Within PBEsol ΔSCF on r2SCAN+rVV10 geometries, a C atom (bonded to 2 O and C) of intact adsorbed acetic acid on Cu(100) (clean surface) (at a coverage of 0.99/nm²) (remark: not checked against measurements) is found to have an EB(C 1s) + Φ(adsorbate-free surface) − EB(C 1s, C bonded to 2 O and C in AcOH gas) of -2.74 eV.
an O vacancy near the interface of SiO2 on Ge(001) (0.5 Å into the amorphous SiO2 from interface 1, total charge 0, reaction: Si-Ge + H2 → Si-H + H-Ge) was studied in HISS (remark: one path at one site in one model; an end point may not be fully relaxed; may include a change elsewhere in the stack; not checked against measurements), where its relative energy of the final state (zero: separated neutral site and H2 gas molecule) equals 0.00 eV.
Within r2SCAN+rVV10, a surface O atom (bonded to 3 In, and to Ga of the adsorbate; 0.4 Å below the adsorbate-free surface's top heavy atom) beside the adsorbed product of the step O-GaEt2* + H2O → O-GaEt(OH)* + C2H6 (earlier: GaEt3 binds at O-H and loses Et as C2H6) on bixbyite-phase In2O3(111) after hydroxylation, with 3.4 OH/nm² in bridging positions (at a coverage of 0.56/nm²) (remark: the product may have lower forms) is found to have a smallest bond length d(O–In) of 2.16 Å, an O-In bond length (max) of 2.35 Å and an oxygen–gallium bond distance to the adsorbate of 1.87 Å.
Within r2SCAN ΔSCF on HSE06 geometries, an O atom (bonded to 1 Ga at 1.83 Å and 2 Hf at 2.16 to 2.25 Å; 3.1 Å from the defect's centre; 0.8 Å into the amorphous HfO2 from the interface) at In on Hf's site (charge -1; 0.6 Å into the amorphous HfO2 from the interface) in a stack of amorphous InGaZn4O7 capped with amorphous HfO2 (remark: atoms' shifts narrowly missed their lab check; one small model of the interface) is found to have a ΔBE(O 1s) vs. the interior mean of defect-free amorphous HfO2 of 0.09 eV.
Within transition-state theory on RPBE with PBEsol's prefactor, a single Co atom adsorbed at the B step edge (triangular microfacet) of Zr(0001) (remark: the same calculation in r2SCAN+rVV10 missed its lab check on barriers; the program warned about an electronic state; functionals disagree on its spin; the slab's magnetism may be an artefact; only a scale, as the barrier is under 3 kT) is found to have a per-path rate constant for hopping along the foot of the step at 25 °C of 3.1e+11 s⁻¹, a per-path rate constant for hopping along the foot of the step at 100 °C of 4.7e+11 s⁻¹, a per-path rate constant for hopping along the foot of the step at 250 °C of 7.6e+11 s⁻¹ and a per-path rate constant for hopping along the foot of the step at 400 °C of 1e+12 s⁻¹.
The reaction S(g) → S(surface) on initially bare Ag(111), after adsorbing 13.9 S per nm² (0.86 nm² cell) was studied in rev-vdW-DF2//r2SCAN+rVV10 (remark: r2SCAN+rVV10 missed its lab check; a rebuilt layer, which a real surface needn't reach), where its mean reaction energy between zero coverage and this coverage equals -3.42 eV.
Within HSE06 on r2SCAN geometries, an O atom (bonded to 3 In and 1 Zn; 3.27 Å from the defect) at an O vacancy holding one H (charge -1; as H on metal; the missing O was bonded to 1 In, 1 Ga and 1 Zn; nearest metals Zn at 1.7 Å, In at 2.0 Å, Ga at 2.6 Å, Ga at 3.4 Å and Ga at 3.6 Å) in amorphous InGaZnO4 cooled from the melt at 3 K/ps (remark: such values missed their lab check; a learned potential made the glass; metals trap two of the electrons, and in HSE06 such forms are almost never as stable as charge +1) is found to have a ¹⁷O C_Q of 2.44 MHz.
Within B3LYP-D4/C-PCM, the intermediate formed during Si–O scission of Si(OH)2F-OSi(OH)3 (SiO2 model cluster) by HF2⁻ in water (6 further explicit waters, etchant at 1 mol/L, associative path; at this point: adduct) is found to have a Si-O bond distance (bond to the leaving group) of 1.650 Å.
Within HSE06 ΔSCF on r2SCAN+rVV10 geometries, an O atom (in CH3O; bonded to C, and to 2 Y of the surface) of reacted MeOH (split into CH3O (on Y) and H (on O)) on clean bixbyite Y2O3(111) surface (at a coverage of 0.52/nm²) (remark: its lab check passed, but had no case like this; other products may be lower) is found to have an O 1s binding energy (referenced to the vacuum level of the adsorbate-free surface, calibrated to one measured line) of 535.56 eV and an O 1s chemical shift referenced to the substrate's own O 1s line of 1.81 eV.
Ga on As's site near the interface of Al2O3 on cation-terminated In0.5Ga0.5As(001) (4.7 Å into the In0.5Ga0.5As from interface 2, the lower cation-terminated (001) face of In0.5Ga0.5As against Al2O3, at a site bonded to 2 Ga + 2 In, Fermi level at the VBM of In0.5Ga0.5As, against α-Ga and grey As) was studied in r²SCAN (remark: one site in one model; not checked against measurements), where its formation energy of the defect with charge q = +1 equals 2.29 eV, its formation energy of the defect with charge q = -1 equals 2.23 eV and its formation energy of the defect with charge q = -2 equals 2.75 eV.
An N atom (bonded to 2 C and Si, and to Si of the surface) of intact adsorbed SiMe3(NMe2) on bare β-Si3N4(10-10) (coverage 0.76 per nm²) was studied in PBEsol ΔSCF on r2SCAN+rVV10 geometries (remark: its lab check passed, but had no case like this; a bond of the surface opens), where its N 1s binding energy (referenced to the vacuum level of the adsorbate-free surface, calibrated to one measured line) equals 406.60 eV and its N 1s chemical shift referenced to the substrate's own N 1s line equals 2.94 eV.
Within HSE06 on r2SCAN geometries, the nearest metal to an H on metal at an O vacancy holding two H (charge 0) in amorphous phase of In-Ga-Zn-O with 5:1:6 cation stoichiometry (remark: such values missed their lab check, which had only other elements; a learned potential made the glass; most sites include a lasting rearrangement of the glass) is found to have a mean magnitude of the ¹¹⁵In quadrupolar coupling constant C_Q over 4 sites where that atom is In of 218 MHz, a lowest absolute value of C_Q(¹¹⁵In) across 4 sites occupied by indium of 156 MHz, a maximum magnitude of the ¹¹⁵In quadrupolar coupling constant C_Q over 4 In sites of 351 MHz and a 1σ scatter of absolute ¹¹⁵In C_Q values over 4 sites occupied by In of 90 MHz.
Within LAK on r2SCAN geometries, an O atom (neighbours Ga at 1.95 Å (which has 4 O), Zn at 2.04 Å (4 O), In at 2.20 Å (5 O), In at 2.29 Å (7 O); 2.91 Å from the defect) at an O vacancy holding one H (charge -1; as H on metal; the missing O was bonded to 1 In, 1 Ga and 2 Zn; nearest metals Ga at 1.8 Å, Zn at 1.8 Å, In at 2.4 Å, Zn at 2.4 Å and Ga at 2.6 Å) in amorphous phase of In-Ga-Zn-O with 3:2:1 cation stoichiometry (remark: such values missed their lab check; a learned potential made the glass; it may ionize in a larger cell; metals trap two of the electrons, and in HSE06 such forms are almost never as stable as charge +1; the sign means little, as η is near 1) is found to have a ¹⁷O C_Q of 2.90 MHz and an electric-field-gradient (EFG) asymmetry η of 0.92.
Within r²SCAN, an O atom (bonded to 3 Ga and 1 Zn; to 2 Ga and 1 Zn without the defect; 3.34 Å from the defect) at interstitial H (charge -1; as a hydroxyl; nearest metals Ga at 2.5 Å, Zn at 2.5 Å, Ga at 2.5 Å, Ga at 2.5 Å and Ga at 2.7 Å) in amorphous In-Ga-Zn oxide (In:Ga:Zn = 1:4:1) (remark: such values missed their lab check; a learned potential made the glass; metals trap two of the electrons, and in HSE06 such forms are almost never as stable as charge +1; includes a lasting rearrangement of the glass) is found to have a ¹⁷O C_Q of -1.94 MHz and an electric-field-gradient (EFG) asymmetry η of 0.07.
An In atom (bonded to 6 O; 3.87 Å from the defect) at an O vacancy (charge +2; the missing O was bonded to 3 In and 1 Ga; nearest metals Ga at 2.3 Å, In at 2.3 Å, In at 2.4 Å, In at 2.7 Å and Ga at 2.9 Å) in amorphous In-Ga-O with In:Ga = 1:2 was studied in HSE06 on r2SCAN geometries (remark: such values missed their lab check, which had only other elements; a learned potential made the glass), where its ¹¹⁵In C_Q equals -222 MHz.
an Al vacancy close to the Si3N4/Al0.25Ga0.75N interface for the two polar orientations of Al0.25Ga0.75N (Al0.25Ga0.75N side of interface 2, the N-face (000-1) of Al0.25Ga0.75N facing Si3N4, 3.9 Å in, 4 N neighbours) was studied in HSE (remark: one site in one model; this method missed its lab check), where its ET,vert(+1→0) − EV(Al0.25Ga0.75N) equals 1.64 eV, its E(q = 0, geometry of q = +1) − E(q = 0, relaxed geometry) equals 0.57 eV, its ET,vert(0→+1) − EV(Al0.25Ga0.75N) equals 0.54 eV, its E(q = +1, geometry of q = 0) − E(q = +1, relaxed geometry) equals 0.53 eV and its configuration coordinate displacement ΔQ for the +1/0 transition equals 1.8 amu^½ Å.
The recoil ejection of HfF(OH) from the surface of amorphous HfO2 with 6.7 OH per nm², then modified (added HF: 1.7 per nm²) (HfF(OH) given 10.69 eV along the outward surface normal as one unit, bound by 4 Hf-O bonds, Hf 2.06 Å beneath the top atom, 1.19 nm² cell, T = 0 K, one MD run, leaving fragment counted as the kicked atoms and any ligands that stayed on them, without those that detached) was studied in r2SCAN molecular dynamics (remark: may be off, as the trajectory didn't conserve energy well; a learned potential made the glass), where its restoring (binding) force on the ejecting fragment at 264.75 fs equals 1.42 eV/Å and its restoring (binding) force on the ejecting fragment at 343.86 fs equals -0.54 eV/Å.
N_O with added H near the a-HfO2/a-In2O3 interface (a-In2O3 side of interface 1, d = 2.3 Å) was studied in HSE (remark: one site in one model; the passivant doesn't stay bonded at the defect; its depth differs with its charge), where its total spin magnetic moment (q = +5) equals 1 Bohr magnetons and its highest Hirshfeld atomic spin density, on N, q = +5 equals 0.59 Bohr magnetons.
Within r²SCAN, a one-layer GaInSSe2 sheet isostructural with α-In2Se3, atomic layers Se-Ga-S-In-Se counted from the bottom (reversed polarity (4-fold metal at top), cell clamped to the polar one (4-fold metal at bottom)) (remark: not checked against measurements) is found to have a VBM energy with the top-side vacuum level set to zero of -5.656 eV and a conduction band edge Ec relative to the vacuum level on the upper side of -3.794 eV.
an orthorhombic (Pca2_1) HfO2(001) ferroelectric capacitor with Ru(0001) electrodes at zero bias (thickness 8 cation layers, hcp-Ru strained to the film's in-plane lattice, single domain, abrupt interfaces, cubic fluorite as the polarization reference) was studied in TASK on r2SCAN+rVV10 geometries (remark: not checked against measurements; the electrode is strained by up to 6.4%), where its out-of-plane electric field Ez inside the film (negative if antiparallel to P) equals 3.2 MV/cm.
The Cd_Ge defect in Ge-I (global-minimum configuration found for each charge state) was studied in r²SCAN, where its isotropic elastic dipole in charge state -2 with the Fermi level at the VBM (positive for lattice expansion) equals 5.6 eV.
rock salt GaN with Li on 12.5% of the cation sites and Zr on 25% of the cation sites (stress-free, one quasi-random Ga30Zr12Li6N48 cell) was studied in LDA (remark: not checked against measurements), where its unit-cell parameter a equals 4.366 Å.
Within G0W0@r2SCAN + r2SCAN relaxation energies, the Ce_In defect in AlInP2 (P-4m2, No. 115) (remark: less sure for a partly filled d or f shell; a doubtful quasiparticle; not converged with the cell's size; not checked against measurements) is found to have a charge-state transition level (+/0) referenced to the VBM of 0.46 eV.
Within LAK ΔSCF on r2SCAN geometries, a Zn atom (neighbours O at 1.93, 2.04 and 2.11 Å; H at 1.70 Å; nearest metal Zn at 2.73 Å; 1.7 Å from the defect) at an O vacancy holding one H (charge +1; as H on metal; the missing O was bonded to 1 In and 2 Zn; nearest metals Zn at 1.9 Å, In at 1.9 Å, Zn at 2.4 Å, In at 3.4 Å and In at 3.5 Å) in amorphous In-Zn-O with In:Zn = 2:1 (remark: not checked against measurements; a learned potential made the glass; without the cell's charged background, about 0.2 eV higher per unit of positive charge) is found to have a Zn 2p XPS binding energy shift vs. the mean over Zn atoms in the defect-free film of 0.87 eV.